Simulation summary

When a Sr atom (bonded to 10 C) of gaseous bis(pentamethylcyclopentadienyl)strontium (Sr(C5Me5)2) (molecule in isolation) is calculated with PBEsol ΔSCF on r²SCAN+rVV10 geometries (remark: its lab check passed, but lacked some of these elements), the core-level Sr 3d5/2 binding-energy shift (relative to Sr bonded to 10 C in gaseous SrCp2) is -0.96 eV.